First-principles data

Within optB88-vdW, MgPt₂In (I4/mmm, no. 139) is found to have a D(E) averaged from about 0.4 eV below to about 0.4 eV above E_F of 0.309 states/eV per atom.
The neutral manganese vacancy (VMn) in Mn₂ZnC (P6₃/mmc, no. 194) (32 atoms per supercell) was studied in DFT-HSE06, where its D(E) averaged from about 0.4 eV below to about 0.4 eV above E_F equals 0.301 states/eV per atom, its spin polarization near the Fermi level equals -19.36 %, its total spin magnetic moment of the cell equals 41.38 μ_B and its maximum spin magnetic moment on a single atom equals 3.048 μ_B.